First-principles data

Al vacancy close to the SiO2/Al0.25Ga0.75N interface for the two polar orientations of Al0.25Ga0.75N, Al0.25Ga0.75N side of interface 1 (metal face (0001), against SiO2), 5.8 Å deep, coordinated by 4 N | TASK (remark: one site in one model; a metastable level in HSE06; a broken-symmetry spin state; the same calculation in HSE06 missed its lab check) | trap energy E_T − E_V for the +1/0 transition, with respect to the Al0.25Ga0.75N valence band 0.28 eV
O vacancy plus H close to the interface between Al2O3 and the (0001) face of Al0.25Ga0.75N, Al2O3/Al0.25Ga0.75N interface #1 (Ga-polar, (0001)), 0.8 Å on the amorphous Al2O3 side | r²SCAN (remark: one site in one model; a metastable level in HSE06; the passivant doesn't stay bonded at the defect; a nearby site is lower; a lower state of another sort isn't counted; the same calculation in HSE06 missed its lab check) | trap energy E_T − E_V for the +3/+2 transition, with respect to the Al0.25Ga0.75N valence band 1.40 eV